NaUOsO6 (space group No. 163) by r2SCAN -> density 8.14 g/cm³, cohesive energy 5.72 eV/atom